adsorbate-free Ru(0001), surface Ru atom (bonded to 9 Ru, and to Sn of the adsorbate; level with the adsorbate-free surface's top heavy atom) beside reacted Sn(NMe2)4 (split into C6H18N3Sn (on Ru) and C2H6N (on Ru)), surface coverage 0.99 nm⁻² | r2SCAN+rVV10 (remark: other products may be lower) | shortest Ru–Ru bond length 2.58 angstrom | longest Ru-Ru bond distance 2.82 angstrom | r(Ru_surf–Sn_ads) 2.56 angstrom
α-quartz SiO2 (P3221), Al on Si's site next to As on Si's site, charge +1, spin 1/2, about C1 symmetry, nucleus: O with 1 Si at 1.68 Å and 1 Al at 1.81 Å, with the most spin | HSE06 (remark: HSE06, which gave the structure, may spread the hole too far) | smallest-magnitude principal value of the ¹⁷O hyperfine tensor 64.5 MHz | ¹⁷O principal hyperfine coupling constant (middle by magnitude) 65.0 MHz | ¹⁷O A-tensor eigenvalue of largest magnitude -258 MHz | core contribution to the ¹⁷O Fermi contact term 90.0 MHz
the gas-phase dissociative electron attachment e⁻ + PH(CF3) → PH + CF3⁻ | r2SCAN-D4//ωB97X-D3(BJ) (remark: not checked against measurements) | 0 K thermochemical limit for the reaction 1.19 eV
molecular O2 trapped interstitially in an amorphous In/Ga/Zn oxide, In:Ga:Zn = 5:1:3, vs. gas-phase O2, Fermi level set to the CB edge, site by a void, relaxed structure for q = 0: triplet O2, zero metal coordination on each O | HISS (remark: a learned potential made the glass; not checked against measurements, and a related check on crystals missed; without dispersion; one site in one model; includes a lasting rearrangement of the glass) | formation energy in charge state -2 -0.27 eV
α-Al2O3 (R-3c), Na on Al's site, charge -2, no free-carrier scattering, 1e20 defects/cm³ | r2SCAN + T-matrix and Boltzmann transport (remark: this method missed its lab check on dopants that give free carriers) | mean phonon-defect scattering rate at 2 THz (mass perturbation only) 0.0015 ns⁻¹ | mean phonon-defect scattering rate at 3 THz (mass perturbation only) 0.0083 ns⁻¹ | mean phonon-defect scattering rate at 4 THz (mass perturbation only) 0.029 ns⁻¹ | mean phonon-defect scattering rate at 6 THz (mass perturbation only) 0.21 ns⁻¹ | mean phonon-defect scattering rate at 8 THz (mass perturbation only) 1.2 ns⁻¹ | mean phonon-defect scattering rate at 12 THz (mass perturbation only) 2.3 ns⁻¹
initially bare Ge(100), with buckled dimers (p(2×2)), after adsorbing 7.8 F per nm², reaction F(g) → F(surface), 1.28 nm² cell | rev-vdW-DF2//r2SCAN+rVV10 (remark: r2SCAN+rVV10 missed its lab check on metals; a rebuilt layer, which a real surface needn't reach) | avg. reaction energy, zero to current coverage -4.60 eV
diamond cubic Si (Fd-3m), interstitial Li, charge +1, no free-carrier scattering | PBEsol (partly with r2SCAN force constants) + T-matrix and Boltzmann transport (remark: the same calculation in r2SCAN missed its lab check on dopants that give free carriers) | lattice thermal conductivity at 300 K for a defect concentration of 1 × 10¹⁷ cm⁻³ 131 W m⁻¹ K⁻¹ | lattice thermal conductivity κ_L (300 K, 1e18 defects/cm³) 131 W m⁻¹ K⁻¹ | phononic thermal conductivity at 300 K with 1 × 10¹⁹ defects per cubic centimetre 129 W m⁻¹ K⁻¹ | κ_ph (T = 300 K, N_def = 1 × 10²⁰ cm⁻³) 112 W m⁻¹ K⁻¹ | phonon heat conductivity for 1 × 10²¹ defects per cubic centimeter at 300 K 73.7 W m⁻¹ K⁻¹
dissociative electron ionisation of an isolated SCl molecule into S⁺, neutral Cl and 2 outgoing electrons | PBE0-D3(BJ)//ωB97X-D3(BJ) (remark: not checked against measurements) | 0 K thermochemical limit for the reaction 13.44 eV
Si3Ge (P-4m2) with a substitutional C concentration of 2.5×10²⁰/cm³ (2.08% of Ge lattice sites), ordered alloy, periodically repeated neutral dopants, lattice constants fixed at the undoped r2SCAN values, no SOC | LAK on r2SCAN geometries (remark: the same calculation in HSE06 missed its lab check) | theoretical doping-induced change in the separation of the host-like conduction and valence band edges 0.003 eV
gas-phase dissociation ZnCl(dmae) → Zn(dmae) + Cl, dmae: 2-dimethylaminoethoxo | PBE0-D3(BJ)//ωB97X-D3(BJ) (remark: not checked against measurements) | D_0 4.65 eV
β-Si3N4(0001) slab terminated by 6.0 NH2 and 6.0 NH per square nanometer of surface, surface N atom (bonded to 2 H and Si, and to Sn of the adsorbate; donating 2 H bonds to N; 0.1 Å below the adsorbate-free surface's top heavy atom) beside intact adsorbed SnCl4, surface coverage 0.67 nm⁻² | PBEsol ΔSCF on r2SCAN+rVV10 geometries (remark: its lab check passed, but had no case like this) | N 1s core-electron binding energy (CEBE) from the adsorbate-free substrate's vacuum level on a scale anchored to one measured line 403.01 eV | N 1s core-level shift with respect to the substrate line 2.46 eV
monoclinic hafnium oxide, defect pair of an indium dopant on a hafnium site and an oxygen-site vacancy (InHf–VO), charge 0, spin 1/2, on the O site with 3 Hf at a mean 2.08 Å, about C1 symmetry, nucleus: O with 3 Hf at 2.10 to 2.21 Å and 1 In at 2.29 Å, 2.29 Å from the atom with the most spin | PBEsol on HSE06 geometries (remark: this charge is never the stable one) | isotropic ¹⁷O hyperfine constant A_iso -22.1 MHz | ¹⁷O anisotropic hfi parameter (A∥ − a)/2 -3.32 MHz | ¹⁷O nuclear quadrupole coupling e²Qq/h -1.55 MHz | atomic spin population (Voronoi partitioning) 0.031 electrons
transformation of H2O2 plus Si(SiH3)(OSiH3)3 into H2O plus Si(OSiH3)4 under aqueous conditions, non-ionized species at 1 mol·L⁻¹ in pure water, solvent not modeled explicitly | PBE0-D3(BJ)/SMD//B3LYP-D4 (remark: checked against only a few measurements) | G(products) − G(reactants) at 25 °C -519.8 kJ/mol
reaction CHCl2I(g) + e⁻ → CHClI(g) + Cl⁻(g) | r2SCAN-D4//ωB97X-D3(BJ) (remark: not checked against measurements) | 0 K thermochemical limit for the reaction -0.61 eV
amorphous InGaZnO4, O atom (bonded to 2 In and 2 Ga; 2.54 Å from the defect) at an O vacancy (charge +2; the missing O was bonded to 1 In, 1 Ga and 1 Zn; nearest metals Ga at 2.3 Å, In at 2.5 Å, Zn at 2.7 Å, Ga at 2.7 Å and Ga at 3.2 Å) | LAK on r2SCAN geometries (remark: such values missed their lab check; a learned potential made the glass) | ¹⁷O quadrupole coupling constant (C_Q) 4.12 MHz
amorphous indium-zinc oxide (1:2 In:Zn), Zn atom (bonded to 5 O at 1.98 to 2.20 Å), melt-quench model no. 2, without defects | r2SCAN (remark: such values missed their lab check; a learned potential made the glass; the sign means little, as η is near 1) | C_Q(⁶⁷Zn) 13.7 MHz | asymmetry parameter of the nuclear quadrupole interaction 0.90
NbNiP2 (Pnma), r2SCAN structure, axes b < a < c | r2SCAN with spin–orbit coupling | resistivity–mean free path product for transport along a, constant-λ approximation 22.4 ×10⁻¹⁶ Ω m² | ρ₀λ product along b (constant mean free path approximation) 25.9 ×10⁻¹⁶ Ω m² | product of bulk resistivity and electron mean free path for current along c, with constant mean free path 32.1 ×10⁻¹⁶ Ω m² | resistivity scaling figure of merit ρλ (constant-λ approximation, from orientation-averaged σ) 26.2 ×10⁻¹⁶ Ω m²
gas-phase reaction GaMe2I → GaMeI + Me | a collision-limit estimate on CCSD(T)//PBE0-D3(BJ) (remark: not checked against measurements) | log10 of an upper bound on the high-pressure rate constant in s⁻¹ at 200 °C -15.8 | log10 of an upper bound on the high-pressure rate constant in s⁻¹ at 300 °C -9.9 | log10 of an upper bound on the high-pressure rate constant in s⁻¹ at 400 °C -5.7
ScCu2 (#139), (001) surface orientation, [100] transport direction, no grain boundaries, purely diffuse surface scattering | r2SCAN + a Boltzmann size-effect model (remark: not checked against measurements; its bulk resistivity comes from a calculation that missed its lab check) | line resistivity at 295 K (5 nm CD, aspect ratio 1) 30.1 μΩ-cm | line resistivity at 295 K (10 nm CD, aspect ratio 1) 21.0 μΩ-cm | line resistivity at 295 K (20 nm CD, aspect ratio 1) 16.3 μΩ-cm
single cobalt adatom at an A-type step, with its square microfacet, on Ni(111) | RPBE | distance to the closest Ni atom at the foot of the step 2.33 angstrom | Bader partial charge at the base of the step 0.17 e | size of the Hirshfeld local spin moment at the step foot 2.12 μB
AlCl3 adsorbed on W(110) | detailed balance with unit sticking on rev-vdW-DF2 (remark: this method missed its lab check on binding energies; some starts fell apart, so it may be short-lived) | log₁₀ of the desorption rate coefficient in s⁻¹ at 200 °C -9.1 | log₁₀ of the desorption rate coefficient in s⁻¹ at 300 °C -4.7 | log₁₀ of the desorption rate coefficient in s⁻¹ at 400 °C -1.7
gas-phase reaction AlMe2(NHiPr) → AlMe2 + NHiPr | PBE0-D3(BJ) (remark: not checked against measurements) | enthalpy of bond dissociation at 298 K 408.2 kJ/mol | ΔS(298 K, 1 bar) for the reaction 184 J/(mol K)
one Pt atom on free-standing pristine monolayer 1T-HfSe2, where it lands, in a periodic sheet of 48 atoms | HSE06+rVV10 on r2SCAN+rVV10 geometries | E_HOMO − E_vac (atom side) -6.16 eV | E_LUMO vs. vacuum level on the side with the atom -4.77 eV
gas-phase reaction Ti(N(CH3)2)4 + Si(NH2)4 → Ti(NHSi(NH2)3)(N(CH3)2)3 + HN(CH3)2, second reactant: a molecular model of an amino group; surface modeled: silicon nitride | PW6B95-D3(BJ)//ωB97X-D3(BJ) (remark: not checked against measurements; the new group bends back onto the metal, which a surface may not allow) | ΔH of reaction at 298 K -14.0 kJ/mol
isolated system of one neutral zirconium atom and one neutral thallium atom, zero of energy at infinitely separated atoms, lowest electronic state obtained | scalar-relativistic CCSD(T) (remark: not checked against measurements; lacks spin-orbit coupling, which matters here) | interaction energy ΔE_int at 1.8 Å 12.09 eV | interaction energy ΔE_int at 2 Å 5.070 eV | interaction energy ΔE_int at 2.4 Å 0.034 eV
substitutional defect S_Te in an unsupported 2H-MoTe2 sheet one monolayer thick | HSE06 (remark: a lower bound, as the guest's own compounds aren't counted; not checked against measurements) | neutral-state formation energy at Mo-rich chemical potentials, with alpha-phase sulfur as the S source -1.34 eV | neutral-state formation energy at Te-rich chemical potentials, with alpha-phase sulfur as the S source -0.84 eV
In adatom on free-standing single-layer 1T-PtSe2 with a V_Pt monovacancy, as adsorbed, bottom-side approach | r2SCAN+rVV10 (remark: this method missed its lab check) | height relative to the layer mid-plane (negative below) -2.24 angstrom
RhSi (rhodium silicide) (#198), interstitial chlorine (Cl(i)) | PBEsol + defect scattering theory (remark: not checked against measurements; only the initial slope, as a whole at.% may add far less; may not be converged with the cell's size; a host atom left its site as it relaxed) | dilute-limit defect resistivity per at.% 715 μΩ cm per at.%
SiHN(CH3)2* → SiN(CH3)2* + H* on Mo(110) | rev-vdW-DF2 (remark: not checked against measurements) | ΔE_r (each adsorbed species calculated separately) -0.39 eV
amorphous In-Ga-Zn-O (In:Ga:Zn = 4:2:3), O atom (bonded to 2 In and 1 Zn; 2.93 Å from the defect) at an O vacancy holding two H (charge +2; as one H on metal and a hydroxyl; the missing O was bonded to 4 In; nearest metals In at 2.1 Å, In at 2.3 Å, In at 2.6 Å, In at 2.6 Å and In at 3.3 Å) | HSE06 on r2SCAN geometries (remark: such values missed their lab check; a learned potential made the glass) | ¹⁷O quadrupole coupling constant (C_Q) 5.79 MHz
CH2CO adsorbed on Si-terminated IrSi(011) (axes b < a < c) | RPBE//rev-vdW-DF2 (remark: the same calculation in rev-vdW-DF2 missed its lab check on binding energies) | harmonic free energy of adsorption at 10 Pa and 200 °C 0.19 eV | harmonic free energy of adsorption at 10 Pa and 300 °C 0.48 eV | harmonic free energy of adsorption at 10 Pa and 400 °C 0.77 eV
Ta2AlC MAX phase, r2SCAN lattice parameters and atomic positions | LAK + Boltzmann transport with a constant mean free path (remark: the same calculation in r2SCAN missed its lab check; so anisotropic that a polycrystal's value can lie far from the mean) | Hall carrier concentration n_H at 295 K (from the magnitude of the mean R_H) 1.79 ×10²² cm⁻³ | ratio of Hall mobility to mean free path (in nm) at 295 K 2.47 cm² V⁻¹ s⁻¹